formula; system; theory; lattice constant along the metal-oxygen chain axis [Å]; lattice constant along the halogen-bridged axis [Å]; metal dimerization (long minus short metal-metal distance across the halogen bridges) [Å]
monolayer NbOCl2 in the NbOI2 structure; relaxed from a polar start; r2SCAN+rVV10; 3.866; 6.680; 0.826